Relaxed structures from a DFT study of a Si vacancy near the interface of SiO2 on Si(111)

They can include metastable forms and reference structures, such as a clean host or a free molecule. Learned potentials proposed many of the starting structures, and made any amorphous part.

A periodic cell (H6O85Si181), relaxed in r2SCAN:
272
Lattice="11.5491 0 0 0 13.3358 0 -0.2515 0.7446 30.4363" pbc="T T T"
Si 9.533 3.658 0.545
Si 7.598 0.238 0.639
Si 11.427 0.32 0.693
Si 1.948 3.488 0.746
Si 0.025 6.935 0.73
Si 3.743 6.967 0.733
Si 1.844 10.321 0.71
Si 9.578 10.299 0.658
Si 5.6 10.375 0.686
Si 3.776 0.431 0.789
Si 5.662 3.639 0.82
Si 7.608 6.893 0.842
Si 7.636 2.501 1.388
Si 11.445 2.546 1.442
Si 7.583 9.215 1.355
Si 1.84 12.564 1.435
Si 1.888 5.754 1.495
Si 9.601 5.842 1.476
Si 3.744 9.194 1.506
Si 11.482 9.178 1.473
Si 9.527 12.511 1.474
Si 5.667 12.562 1.514
Si 5.65 5.858 1.581
Si 3.812 2.54 1.766
Si 7.635 2.519 3.786
Si 11.456 2.541 3.828
Si 9.576 5.853 3.838
Si 7.609 9.231 3.772
Si 11.466 9.195 3.826
Si 1.838 12.55 3.812
Si 9.533 12.534 3.835
Si 1.864 5.819 3.861
Si 5.676 5.874 3.916
Si 3.766 9.205 3.853
Si 5.684 12.552 3.871
Si 3.786 2.535 4.058
Si 9.536 1.418 4.631
Si 7.631 4.745 4.601
Si 1.839 8.071 4.596
Si 5.703 8.117 4.628
Si 9.524 8.097 4.59
Si 3.751 11.435 4.636
Si 11.464 11.425 4.607
Si 1.813 1.413 4.669
Si 5.74 1.416 4.698
Si 11.475 4.742 4.661
Si 3.773 4.768 4.744
Si 7.611 11.443 4.657
Si 1.844 8.093 6.945
Si 1.822 1.412 7.029
Si 9.532 1.43 7.005
Si 7.631 4.763 6.964
Si 11.472 4.757 7.016
Si 5.706 8.123 6.984
Si 9.534 8.108 6.963
Si 3.761 11.438 7
Si 11.46 11.431 6.969
Si 7.621 11.483 7.05
Si 5.725 1.423 7.052
Si 3.777 4.768 7.076
Si 11.472 7 7.744
Si 3.77 0.32 7.809
Si 11.441 0.3 7.803
Si 1.838 3.64 7.811
Si 9.532 3.65 7.78
Si 5.728 3.651 7.795
Si 3.767 7.011 7.761
Si 7.616 6.989 7.761
Si 1.826 10.309 7.75
Si 5.695 10.341 7.789
Si 9.54 10.327 7.78
Si 7.63 0.381 7.938
Si 5.735 3.683 10.149
Si 9.535 3.688 10.138
Si -0.046 7.022 10.097
Si 3.751 7.023 10.098
Si 7.617 6.991 10.124
Si 1.82 10.312 10.106
Si 9.534 10.342 10.145
Si 5.707 10.351 10.144
Si 3.777 0.321 10.179
Si 11.436 0.298 10.163
Si 1.844 3.638 10.16
Si 7.621 0.493 10.371
Si 9.591 5.919 10.847
Si 11.438 2.53 10.905
Si 3.807 2.569 10.919
Si 1.856 5.873 10.908
Si 5.647 5.9 10.871
Si 3.754 9.232 10.88
Si 7.622 9.213 10.916
Si 11.453 9.214 10.95
Si 1.826 12.515 10.9
Si 5.712 12.562 10.988
Si 9.501 12.555 11.002
Si 7.641 2.829 11.272
Si 11.403 2.45 13.244
Si 5.699 5.745 13.212
Si 9.547 5.778 13.174
Si 3.747 9.114 13.214
Si 1.811 12.419 13.245
Si 3.893 2.517 13.263
Si 1.87 5.785 13.268
Si 7.626 9.144 13.275
Si 11.431 9.095 13.322
Si 5.678 12.47 13.344
Si 9.474 12.451 13.363
Si 7.65 4.404 13.528
Si 1.896 1.344 13.861
Si 5.695 7.994 13.923
Si 5.841 1.368 14.035
Si -0.076 4.676 13.999
Si 3.744 11.308 14.046
Si 1.856 7.998 14.061
Si 9.486 7.957 14.105
Si 11.415 11.341 14.1
Si 9.55 1.295 14.187
Si 3.782 4.704 14.174
Si 7.563 11.312 14.211
Si 7.66 4.471 15.97
Si 1.931 1.296 16.142
Si 5.684 7.989 16.232
Si -0.033 4.662 16.345
Si 5.708 1.33 16.352
Si 1.877 7.984 16.42
Si 3.722 11.28 16.386
Si 11.356 11.3 16.45
Si 9.592 1.338 16.539
Si 9.465 7.867 16.487
Si 3.777 4.681 16.621
Si 7.537 11.281 16.634
Si 7.443 6.647 16.973
Si 3.793 13.513 17.048
Si 1.804 3.412 17.145
Si 5.804 3.553 17.1
Si 1.751 10.218 17.123
Si 0.076 13.56 17.088
Si 9.579 3.632 17.164
Si -0.051 6.87 17.161
Si 7.592 13.589 17.216
Si 3.86 6.993 17.303
Si 5.554 10.095 17.276
Si 9.465 10.08 17.314
O 6.955 6.295 18.534
H 3.762 13.543 18.529
O 1.498 2.973 18.727
O 6.181 3.769 18.705
O 0.551 13.746 18.668
O 7.401 0.498 18.838
O 9.654 3.914 18.802
O 1.629 10.28 18.756
O 4.168 7.383 18.905
O 5.241 9.799 18.891
O 9.538 9.859 18.96
Si 0.151 6.779 19.493
Si 1.2 1.608 19.552
Si 6.571 5.088 19.573
H 1.196 5.799 19.87
Si 4.539 8.672 19.854
O 10.239 6.235 20.036
O 0.582 8.241 20.11
O 8.003 11.635 20.075
Si 9.496 4.786 20.172
Si 1.605 9.508 20.168
Si 8.033 13.241 20.187
O 2.558 1.088 20.255
Si 8.909 10.332 20.374
O 9.538 13.777 20.369
O 7.908 4.879 20.452
O 3.133 9.117 20.516
O 5.327 5.344 20.598
O 0.14 1.882 20.732
O 5.531 8.454 21.138
O 7.983 9.211 21.069
O 1.133 10.58 21.271
Si 10.655 0.866 21.45
O 10.069 10.683 21.419
O 4.784 1.375 21.535
O 10.116 4.084 21.469
O 7.209 13.72 21.457
Si 3.184 1.454 21.69
O -0.128 12.865 21.925
Si -0.112 11.254 22.03
O 2.733 2.951 22.128
Si 6.699 9.144 22.054
Si 5.201 5.493 22.213
Si 6.026 0.847 22.411
O 6.631 6.101 22.638
O 1.394 6.791 22.578
O 6.291 10.618 22.59
O 10.057 1.749 22.678
O 3.943 6.414 22.703
Si 10.441 3.33 22.849
O 2.653 13.765 22.836
O 5.146 4.082 23.005
H 0.602 7.175 22.958
O 0.435 3.478 23.213
O 5.531 12.962 23.317
O 6.598 1.977 23.397
Si 1.996 3.386 23.512
O 7.075 8.402 23.464
Si 2.573 6.325 23.592
O -0.025 10.834 23.574
Si 6.024 11.548 23.884
Si 7.006 6.876 23.991
Si 5.986 3.271 24.119
O 9.687 4.014 24.09
O 2.487 4.793 24.074
Si 2.264 0.69 24.397
O 2.321 2.282 24.648
O 8.412 6.321 24.601
O 0.745 13.575 24.659
O 7.217 4.052 24.785
O 4.815 11.018 24.81
O 7.327 11.747 24.842
O 2.291 10.87 24.941
H 9.856 13.073 24.887
Si 8.639 4.758 25.038
O 5.785 6.589 25.042
O 2.391 7.145 24.993
Si 0.71 10.573 24.976
O 4.991 2.891 25.334
O 0.581 9.008 25.297
O 3.304 13.236 25.349
Si 3.541 11.649 25.581
Si 11.109 13.054 25.636
Si 1.488 7.929 26.084
O 0.017 11.545 26.068
Si 7.542 11.984 26.435
O 9.089 4.663 26.59
Si 5.741 6.264 26.636
O 7.534 13.552 26.824
Si 5.075 3.262 26.908
O 8.945 11.304 26.878
O 10.962 13.98 26.941
O 5.81 4.703 27.037
O 0.364 7.129 26.966
O 7.051 7.033 27.146
O 2.493 8.599 27.167
O 3.756 11.438 27.175
O 4.379 6.806 27.284
O 6.365 11.271 27.254
O 3.621 3.341 27.585
O 5.893 2.111 27.68
O 8.46 2.441 27.802
O 10.921 3.168 27.789
O 10.64 9.384 27.791
Si 7.291 1.361 27.941
O 1.56 1.791 27.939
Si 9.409 3.731 27.878
Si -0.041 1.677 28.04
Si 3.772 8.094 28.024
Si 5.022 10.848 28.003
O 9.478 7.062 28.09
Si 10.92 7.795 28.071
O 4.905 9.239 28.05
Si 9.318 10.286 28.078
O 8.076 9.251 28.237
Si 7.977 7.639 28.287
Si 2.685 2.663 28.701
O 9.215 4.463 29.318
O 7.296 0.751 29.436
O 9.467 11.132 29.445
O 11.061 1.107 29.485
O 0.023 7.629 29.534
O 3.362 7.701 29.526
O 5.076 11.394 29.513
O 3.523 1.616 29.625
O 1.982 3.843 29.587
O 7.275 7.25 29.674
H 1.608 11.03 29.653
H 5.237 4.401 29.775

A periodic cell (H6O85Si181), relaxed in r2SCAN:
272
Lattice="11.5491 0 0 0 13.3358 0 -0.2515 0.7446 30.4363" pbc="T T T"
Si 7.616 0.196 0.645
Si 9.555 3.622 0.559
Si 11.45 0.289 0.688
Si 1.969 3.452 0.738
Si 0.037 6.892 0.73
Si 3.76 6.931 0.737
Si 1.869 10.27 0.711
Si 5.614 10.333 0.684
Si 9.598 10.263 0.662
Si 3.791 0.389 0.766
Si 5.692 3.601 0.805
Si 7.623 6.851 0.85
Si 7.601 9.168 1.344
Si 7.66 2.459 1.387
Si 11.473 2.51 1.442
Si 1.862 12.517 1.42
Si 1.907 5.714 1.493
Si 9.618 5.802 1.487
Si 3.766 9.149 1.522
Si 11.504 9.131 1.472
Si 5.681 12.521 1.504
Si 9.554 12.473 1.469
Si 5.667 5.814 1.582
Si 3.84 2.5 1.738
Si 7.67 2.466 3.78
Si 11.498 2.489 3.819
Si 9.607 5.794 3.844
Si 11.5 9.127 3.825
Si 7.637 9.155 3.753
Si 1.874 12.491 3.797
Si 9.571 12.473 3.825
Si 1.899 5.761 3.863
Si 5.707 5.814 3.916
Si 3.797 9.143 3.868
Si 5.714 12.493 3.86
Si 3.825 2.483 4.029
Si 1.86 1.358 4.643
Si 9.579 1.363 4.606
Si 7.662 4.688 4.608
Si 1.872 8.004 4.614
Si 9.556 8.035 4.594
Si 5.734 8.051 4.639
Si 3.784 11.376 4.633
Si 7.644 11.36 4.607
Si 11.504 11.358 4.589
Si 5.772 1.362 4.676
Si -0.04 4.686 4.66
Si 3.811 4.706 4.745
Si -0.036 11.349 6.944
Si 1.884 1.351 6.996
Si 5.771 1.355 7.023
Si 9.59 1.359 6.969
Si -0.035 4.687 7.012
Si 7.674 4.694 6.975
Si 1.885 8.009 6.971
Si 5.742 8.043 7
Si 9.575 8.031 6.971
Si 3.805 11.368 6.995
Si 7.664 11.359 6.976
Si 3.831 4.69 7.081
Si -0.04 0.226 7.736
Si 7.683 0.24 7.79
Si 3.823 0.254 7.789
Si 1.884 3.572 7.795
Si 5.784 3.572 7.821
Si 9.579 3.574 7.777
Si -0.045 6.919 7.77
Si 3.812 6.924 7.795
Si 7.658 6.919 7.786
Si 1.875 10.232 7.75
Si 5.737 10.264 7.785
Si 9.591 10.254 7.763
Si 1.907 3.574 10.142
Si 9.594 3.567 10.132
Si -0.031 6.913 10.132
Si 3.815 6.907 10.145
Si 1.881 10.223 10.106
Si 5.75 10.264 10.146
Si 9.609 10.257 10.131
Si -0.02 13.557 10.074
Si 7.697 13.58 10.148
Si 3.838 0.25 10.157
Si 5.823 3.562 10.19
Si 7.666 6.926 10.158
Si -0.033 2.432 10.866
Si 3.857 2.498 10.908
Si 1.885 5.788 10.939
Si 5.737 5.793 10.939
Si 9.595 5.801 10.905
Si -0.043 9.129 10.949
Si 3.813 9.136 10.894
Si 7.686 9.169 10.933
Si 1.898 12.441 10.881
Si 9.618 12.486 10.932
Si 5.77 12.482 10.955
Si 7.751 2.418 11.057
Si 11.335 2.155 13.169
Si 3.839 2.549 13.246
Si 3.789 9.107 13.233
Si 1.933 12.409 13.23
Si 1.813 5.715 13.301
Si 5.715 5.808 13.293
Si 9.599 5.801 13.252
Si -0.077 9.144 13.323
Si 7.727 9.258 13.294
Si 5.783 12.495 13.324
Si 9.755 12.769 13.267
Si 7.773 2.414 13.476
Si 1.904 1.334 13.826
Si 11.406 4.484 14.023
Si 7.685 4.694 13.998
Si 5.773 8.085 13.964
Si 3.855 11.32 14.037
Si 5.739 1.403 14.09
Si 1.863 7.989 14.064
Si 9.548 8.01 14.141
Si -0.045 11.408 14.063
Si 3.78 4.738 14.204
Si 7.772 11.531 14.185
Si 1.883 1.365 16.11
Si 9.411 1.516 16.317
Si 7.674 4.697 16.299
Si 5.683 8.077 16.277
Si 5.648 1.426 16.421
Si -0.08 4.68 16.372
Si 1.849 8.055 16.414
Si 3.734 11.357 16.376
Si 11.353 11.417 16.414
Si 9.468 7.965 16.535
Si 3.747 4.758 16.648
Si 7.57 11.392 16.613
Si -0.067 13.725 16.945
Si 3.727 13.593 17.049
Si 1.743 10.313 17.089
Si 1.78 3.473 17.155
Si 5.775 3.669 17.185
Si 7.428 6.831 17.189
Si -0.062 6.914 17.161
Si 7.568 13.697 17.206
Si 9.565 3.669 17.294
Si 3.832 7.085 17.312
Si 5.563 10.192 17.282
Si 9.492 10.189 17.312
H 3.661 13.596 18.528
O 0.338 0.594 18.553
O 1.502 3.031 18.741
O 6.894 6.522 18.744
O 1.643 10.348 18.722
O 7.364 0.567 18.834
O 6.131 3.913 18.789
O 9.712 3.922 18.931
O 4.122 7.481 18.914
O 5.259 9.88 18.899
O 9.573 9.949 18.959
Si 1.084 1.668 19.516
Si 0.157 6.834 19.498
Si 6.544 5.216 19.673
H 1.198 5.854 19.887
Si 4.532 8.762 19.86
O 7.95 11.659 20.024
O 10.243 6.306 20.058
O 0.603 8.306 20.084
Si 1.602 9.593 20.143
O 2.4 1.043 20.234
Si 9.503 4.858 20.247
Si 7.978 13.264 20.166
Si 8.893 10.391 20.361
O 9.482 13.78 20.385
O 7.908 4.953 20.496
O 3.134 9.237 20.523
O 0.042 1.948 20.714
O 5.276 5.415 20.673
O 7.983 9.249 21.05
O 5.52 8.512 21.143
O 1.082 10.673 21.217
O 10.017 10.775 21.437
O 7.134 13.703 21.436
Si 10.584 0.918 21.454
O 4.689 1.309 21.468
Si 3.09 1.415 21.643
O 10.116 4.216 21.579
Si 6.707 9.182 22.048
Si -0.143 11.326 22.023
O -0.169 12.941 21.956
O 2.687 2.929 22.082
Si 5.151 5.551 22.28
Si 5.945 0.85 22.368
O 1.344 6.857 22.589
O 6.305 10.658 22.59
O 9.955 1.805 22.664
O 6.605 6.122 22.676
O 3.904 6.49 22.747
O 2.597 13.745 22.823
Si 10.412 3.357 22.899
H 0.559 7.252 22.974
O 5.061 4.146 23.076
O 6.517 2.029 23.295
O 0.413 3.379 23.251
O 5.501 12.992 23.338
Si 1.985 3.372 23.483
O 7.092 8.43 23.454
Si 2.516 6.357 23.595
O -0.012 10.858 23.553
Si 6.016 11.577 23.885
O 2.423 4.809 24.01
Si 7.001 6.913 24.011
Si 5.953 3.285 24.11
O 9.712 4.031 24.175
Si 2.262 0.699 24.391
O 2.382 2.291 24.62
O 8.393 6.335 24.634
O 7.21 4.05 24.748
O 0.738 13.624 24.687
O 4.812 11.022 24.806
O 7.318 11.767 24.846
O 2.286 10.864 24.942
H 9.85 13.085 24.877
O 2.351 7.135 25.015
Si 0.702 10.584 24.964
Si 8.612 4.768 25.067
O 5.771 6.64 25.054
O 0.558 9.02 25.296
O 3.296 13.232 25.339
O 5.021 2.843 25.352
Si 3.535 11.648 25.577
Si 11.098 13.068 25.636
Si 1.454 7.936 26.093
O 0.008 11.557 26.054
Si 7.534 11.981 26.44
O 9.023 4.659 26.629
Si 5.718 6.276 26.637
O 7.525 13.548 26.831
Si 5.09 3.252 26.914
O 8.932 11.29 26.885
O 5.801 4.708 27.01
O 0.331 7.123 26.958
O 10.93 13.976 26.951
O 7.021 7.044 27.162
O 2.458 8.593 27.185
O 3.751 11.439 27.172
O 4.346 6.79 27.285
O 6.358 11.261 27.256
O 3.632 3.322 27.582
O 5.918 2.13 27.718
O 8.486 2.408 27.843
O 10.924 3.174 27.775
O 10.628 9.37 27.8
O 1.557 1.782 27.905
Si 9.406 3.721 27.894
Si 7.301 1.346 27.96
Si -0.043 1.679 28.03
Si 3.748 8.085 28.023
O 4.888 9.223 28.023
Si 5.012 10.832 27.996
O 9.459 7.05 28.09
Si 10.9 7.78 28.076
Si 9.308 10.275 28.086
Si 7.962 7.63 28.299
O 8.065 9.242 28.267
Si 2.688 2.634 28.684
O 9.233 4.45 29.336
O 7.3 14.044 29.444
O 11.083 1.112 29.483
O 0.014 7.593 29.532
O 3.365 7.694 29.532
O 9.476 11.12 29.451
O 5.068 11.352 29.516
O 3.516 1.572 29.601
O 1.989 3.81 29.577
O 7.277 7.212 29.684
H 1.643 10.961 29.655
H 5.283 4.371 29.759

A periodic cell (H6O85Si181), relaxed in r2SCAN:
272
Lattice="11.5491 0 0 0 13.3358 0 -0.2515 0.7446 30.4363" pbc="T T T"
Si 9.541 3.656 0.546
Si 7.615 0.226 0.644
Si 11.44 0.307 0.691
Si 1.954 3.479 0.741
Si 0.031 6.934 0.732
Si 3.755 6.961 0.728
Si 1.85 10.311 0.718
Si 9.587 10.289 0.655
Si 5.606 10.368 0.68
Si 3.784 0.418 0.793
Si 5.668 3.628 0.816
Si 7.615 6.884 0.83
Si 7.59 9.2 1.337
Si 7.645 2.493 1.382
Si 11.454 2.537 1.433
Si 1.849 12.553 1.445
Si 1.897 5.75 1.478
Si 9.608 5.843 1.478
Si 3.752 9.185 1.509
Si 11.489 9.172 1.486
Si 9.543 12.498 1.475
Si 5.677 12.553 1.51
Si 5.66 5.85 1.569
Si 3.817 2.53 1.762
Si 7.618 9.203 3.747
Si 7.645 2.512 3.78
Si 11.469 2.533 3.816
Si 1.874 5.818 3.84
Si 9.585 5.856 3.841
Si 11.476 9.187 3.84
Si 1.846 12.538 3.822
Si 9.548 12.517 3.831
Si 5.686 5.867 3.899
Si 3.774 9.195 3.857
Si 5.695 12.537 3.867
Si 3.791 2.525 4.054
Si 9.552 1.407 4.611
Si 7.639 4.743 4.589
Si 11.489 4.741 4.637
Si 1.85 8.06 4.608
Si 5.712 8.104 4.626
Si 9.533 8.1 4.614
Si 3.761 11.424 4.639
Si 7.624 11.403 4.614
Si 11.473 11.414 4.623
Si 1.818 1.403 4.673
Si 5.747 1.406 4.687
Si 3.78 4.766 4.714
Si 7.636 4.763 6.949
Si 1.825 1.402 7.037
Si 5.735 1.405 7.037
Si 9.552 1.414 6.978
Si 3.782 4.769 7.036
Si 11.489 4.759 6.983
Si 1.855 8.079 6.965
Si 5.714 8.106 6.985
Si 9.544 8.121 7.003
Si 3.77 11.424 7.002
Si 7.636 11.412 6.983
Si 11.469 11.422 6.987
Si 9.552 3.651 7.724
Si 3.778 0.308 7.803
Si 7.652 0.283 7.806
Si 11.442 0.288 7.82
Si 1.853 3.644 7.777
Si 5.721 3.648 7.758
Si 3.784 6.994 7.776
Si 7.626 6.984 7.775
Si 11.475 6.989 7.76
Si 1.837 10.297 7.764
Si 5.705 10.321 7.785
Si 9.552 10.348 7.848
Si 1.869 3.663 10.119
Si 5.717 3.661 10.1
Si 9.558 3.666 10.06
Si -0.066 7 10.119
Si 3.787 6.993 10.124
Si 7.632 6.999 10.142
Si 1.832 10.293 10.121
Si 5.711 10.323 10.146
Si 3.777 0.303 10.173
Si 7.65 0.292 10.17
Si 11.435 0.302 10.189
Si 9.557 10.407 10.257
Si 7.651 2.537 10.848
Si -0.079 2.558 10.848
Si 3.799 2.557 10.899
Si 1.864 5.879 10.909
Si 5.698 5.865 10.915
Si 9.565 5.88 10.882
Si 3.771 9.209 10.895
Si 1.828 12.503 10.909
Si 7.641 9.229 10.951
Si 11.457 9.205 10.973
Si 5.714 12.53 10.967
Si 9.527 12.649 11.213
Si 11.307 2.515 13.149
Si 7.767 2.52 13.161
Si 3.8 2.555 13.244
Si 9.591 5.883 13.231
Si 3.767 9.184 13.236
Si 5.694 5.815 13.271
Si 1.872 5.85 13.264
Si 7.649 9.218 13.311
Si 11.435 9.186 13.345
Si 1.814 12.466 13.257
Si 5.716 12.509 13.337
Si 9.502 12.748 13.744
Si 1.777 1.398 13.821
Si 7.695 4.712 13.927
Si 5.808 1.434 14.009
Si -0.065 4.697 13.982
Si 5.707 8.071 13.977
Si 1.865 8.07 14.066
Si 3.764 11.385 14.058
Si 11.422 11.418 14.15
Si 3.767 4.745 14.174
Si 9.512 8.047 14.156
Si 7.591 11.394 14.289
Si 1.894 1.303 16.101
Si 9.577 1.115 16.206
Si 7.674 4.602 16.232
Si 5.733 1.36 16.344
Si -0.053 4.638 16.324
Si 5.684 7.991 16.293
Si 1.882 7.974 16.417
Si 3.719 11.301 16.407
Si 11.393 11.28 16.489
Si 3.746 4.682 16.607
Si 9.47 7.907 16.552
Si 7.504 11.253 16.695
Si 3.787 13.563 16.993
Si 1.784 3.405 17.133
Si 9.588 3.501 17.086
Si 5.769 3.583 17.121
Si -0.05 6.848 17.136
Si 0.057 13.542 17.05
Si 7.449 6.73 17.17
Si 1.768 10.191 17.155
Si 7.613 13.562 17.169
Si 3.846 6.979 17.318
Si 5.514 10.089 17.332
Si 9.484 10.116 17.355
H 3.748 13.671 18.47
O 0.502 0.459 18.631
O 1.498 2.985 18.723
O 6.066 3.822 18.732
O 6.905 6.408 18.72
O 7.517 0.563 18.784
O 9.689 3.663 18.758
O 1.656 10.199 18.789
O 4.127 7.352 18.927
O 5.159 9.789 18.938
O 9.575 9.929 19.005
Si 1.192 1.614 19.536
Si 0.153 6.68 19.45
Si 6.54 5.092 19.628
H 1.214 5.724 19.843
O 10.242 6.059 19.914
Si 4.494 8.632 19.894
Si 9.506 4.608 20.092
O 0.54 8.144 20.098
O 7.952 11.664 20.072
O 2.555 1.084 20.232
Si 1.565 9.41 20.19
Si 8.058 13.273 20.158
O 7.921 4.739 20.381
Si 8.876 10.374 20.394
O 9.58 13.721 20.393
O 3.086 9.027 20.585
O 0.161 1.859 20.748
O 5.314 5.316 20.672
O 7.952 9.218 21.031
O 5.512 8.425 21.161
O 1.044 10.471 21.28
O 10.103 3.98 21.438
O 7.21 13.813 21.387
Si 10.695 0.824 21.465
O 4.776 1.403 21.524
O 9.984 10.735 21.495
Si 3.175 1.465 21.668
O -0.064 12.831 21.921
Si 6.694 9.125 22.048
O 2.719 2.962 22.104
Si -0.141 11.225 22.052
Si 5.202 5.479 22.278
Si 6.032 0.873 22.376
O 1.418 6.837 22.585
O 6.296 10.595 22.597
O 10.091 1.687 22.705
O 6.66 6.054 22.658
Si 10.438 3.28 22.842
O 3.964 6.429 22.753
O 2.656 13.776 22.821
H 0.623 7.22 22.96
O 5.118 4.081 23.087
O 0.426 3.471 23.209
O 5.565 12.958 23.256
O 6.603 1.981 23.389
O 7.109 8.376 23.444
Si 1.99 3.393 23.494
Si 2.576 6.341 23.608
O -0.037 10.827 23.6
Si 6.037 11.557 23.867
Si 7.037 6.859 23.994
O 9.668 3.978 24.065
O 2.462 4.804 24.061
Si 5.993 3.249 24.156
Si 2.273 0.702 24.383
O 2.337 2.294 24.629
O 8.439 6.301 24.609
O 0.756 13.586 24.658
O 7.223 4.036 24.819
O 4.824 11.043 24.796
O 7.333 11.764 24.835
O 2.3 10.877 24.935
H 9.87 13.06 24.883
Si 8.654 4.734 25.039
O 5.809 6.588 25.041
O 2.399 7.143 25.016
Si 0.72 10.578 24.991
O 0.593 9.013 25.315
O 3.315 13.248 25.334
O 5.024 2.829 25.377
Si 3.548 11.662 25.572
Si 11.121 13.059 25.634
Si 1.497 7.932 26.1
O 0.041 11.558 26.084
Si 7.547 11.995 26.429
O 9.126 4.646 26.585
Si 5.752 6.261 26.632
O 7.535 13.563 26.82
O 10.958 0.658 26.931
Si 5.093 3.249 26.938
O 8.948 11.311 26.876
O 5.81 4.702 27.039
O 0.375 7.128 26.977
O 7.067 7.023 27.14
O 2.502 8.607 27.179
O 6.372 11.282 27.25
O 3.764 11.447 27.165
O 4.392 6.812 27.275
O 3.634 3.33 27.597
O 5.917 2.125 27.743
O 8.486 2.434 27.811
O 10.945 3.167 27.817
O 10.642 9.385 27.778
O 1.573 1.775 27.93
Si 9.431 3.727 27.886
Si 7.314 1.358 27.956
Si -0.028 1.669 28.042
Si 3.788 8.099 28.021
O 4.92 9.245 28.038
Si 5.028 10.854 27.994
O 9.488 7.06 28.089
Si 10.926 7.8 28.072
Si 9.321 10.287 28.071
O 8.081 9.249 28.229
Si 7.987 7.637 28.281
Si 2.691 2.646 28.703
O 9.223 4.469 29.319
O 7.336 0.727 29.443
O 9.478 11.123 29.443
O 11.083 1.081 29.483
O 0.025 7.648 29.537
O 3.387 7.703 29.522
O 5.075 11.392 29.509
O 3.523 1.596 29.628
O 1.985 3.827 29.584
O 7.283 7.24 29.664
H 1.61 11.021 29.661
H 5.24 4.388 29.772
